First-principles data

r2SCAN, of the electrons alone predicts that potassium metatitanate in Cmcm, no. 63 has a n of 1.773 and a birefringence of 0.188.
r2SCAN, of the electrons alone predicts that the potassium sodium zinc phosphide K2NaZn3P3 in P-62m, no. 189 has a n of 2.665 and a birefringence of 0.893.
r2SCAN, of the electrons alone, at long wavelengths predicts that LaPS in Pnma, no. 62 has a n of 3.041 and a birefringence of 0.219.
r2SCAN, of the electrons alone, at long wavelengths gives the calcium bismuth titanium oxide Ca3Bi2Ti3O12 in Ia-3d, no. 230 a n of 2.129 and a birefringence of 0.000.
r2SCAN, of the electrons alone, at long wavelengths predicts that β-sodium metagallate has a n of 1.703 and a birefringence of 0.023.
r2SCAN, of the electrons alone, at long wavelengths predicts that strontium zinc oxysulfide in P63mc, no. 186 has a n of 2.095 and a birefringence of 0.176.
r2SCAN, of the electrons alone, at long wavelengths predicts that the mercury niobium oxide Hg2Nb2O7 in P41212, no. 92 has a n of 2.598 and a birefringence of 0.014.
r2SCAN, of the electrons alone, at long wavelengths gives Rb2NaInF6 in Fm-3m a n of 1.446 and a birefringence of 0.000.
r2SCAN, of the electrons alone, at long wavelengths gives β-dimagnesium diphosphate in C2/m, no. 12 a n of 1.623 and a birefringence of 0.033. In experiments on Mg2P2O7 (monoclinic, P21/c), the refractive index is 1.604 (at 589 nm, anisotropic crystal).
r2SCAN, of the electrons alone, at long wavelengths predicts that orthorhombic silver rhodanide has a n of 1.919 and a birefringence of 0.255.
PBEsol, of the electrons alone gives Tl2LaICl4 in P4/mmm, no. 123 a n of 2.245 and a birefringence of 0.020.
r2SCAN, of the electrons alone, at long wavelengths gives YScO3 in R3c a n of 2.043 and a birefringence of 0.062.